DFT results

DFT-r2SCAN run on zinc-blende boron monophosphide, -3.6% uniaxial strain along [001], other dimensions held finished: average distance from each atom to its closest neighbor = 1.939 Å, shortest B–neighbor distance in the first coordination shell = 1.939 Å, distance from B to its farthest first-shell neighbor = 1.939 Å
DFT-r2SCAN run on infinite-layer SrCuO2 [P4/mmm], +1.6% biaxial strain in the (001) plane, other dimensions held finished: average distance from each atom to its closest neighbor = 2.145 Å, shortest Sr–neighbor distance in the first coordination shell = 2.629 Å, distance from Sr to its farthest first-shell neighbor = 2.629 Å
DFT-r2SCAN run on TiNb2Si2C5 [P3m1], on the lattice of ZrNb2Si2C5 finished: average distance from each atom to its closest neighbor = 2.014 Å, average of the 4 shortest interatomic distances from the Ti site = 2.060 Å
DFT-r2SCAN run on Ruddlesden-Popper Sr3Fe2O6, +3% shear strain between [001] and [110] (remark: not the ground state) finished: average distance from each atom to its closest neighbor = 2.087 Å, shortest Fe–neighbor distance in the first coordination shell = 1.893 Å, distance from Fe to its farthest first-shell neighbor = 1.977 Å
DFT-r2SCAN run on Rh-Cu compound RhCu3 [Pmmm], on the lattice of AuCu3 finished: average distance from each atom to its closest neighbor = 2.605 Å, average of the 12 shortest interatomic distances from the Rh site = 2.662 Å
r²SCAN+rVV10 run on Zr3S4Te2 [P-3m1], +1% biaxial strain in the (0001) plane, other dimensions held finished: average distance from each atom to its closest neighbor = 2.648 Å, shortest Te–neighbor distance in the first coordination shell = 2.913 Å, distance from Te to its farthest first-shell neighbor = 2.913 Å
DFT-r2SCAN run on K2GeCl6 [I4/m], +4.5% shear strain between [100] and [001] finished: average distance from each atom to its closest neighbor = 2.525 Å, shortest Cl–neighbor distance in the first coordination shell = 2.304 Å, distance from Cl to its farthest first-shell neighbor = 2.309 Å
DFT-HSE06 run on Ga2Si2O7 [C2/m], on the lattice of In2Si2O7 finished: average distance from each atom to its closest neighbor = 1.735 Å, average of the 6 shortest interatomic distances from the Ga site = 2.141 Å
DFT-r2SCAN run on Ca2Hf3O8 (calcium hafnium oxide) [C2/m], +2.25% shear strain between [100] and [010] finished: average distance from each atom to its closest neighbor = 2.102 Å, shortest Hf–neighbor distance in the first coordination shell = 2.026 Å, distance from Hf to its farthest first-shell neighbor = 2.198 Å
DFT-r2SCAN run on SrZnC2O6 [R-3], +1.5% biaxial strain in the (10-10) plane, other dimensions held finished: average distance from each atom to its closest neighbor = 1.496 Å, shortest Sr–neighbor distance in the first coordination shell = 2.557 Å, distance from Sr to its farthest first-shell neighbor = 2.574 Å
DFT-r2SCAN run on HfNbW2C4 (hafnium niobium tungsten carbide) [Cmmm], on the lattice of HfNbTi2C4 finished: average distance from each atom to its closest neighbor = 2.216 Å, average of the 6 shortest interatomic distances from the W site = 2.228 Å
DFT-r2SCAN run on Mg2ZnCdTe4 (magnesium zinc cadmium telluride) [Pm], +2.4% biaxial strain in the (001) plane, other dimensions held finished: average distance from each atom to its closest neighbor = 2.774 Å, shortest Cd–neighbor distance in the first coordination shell = 2.858 Å, distance from Cd to its farthest first-shell neighbor = 2.898 Å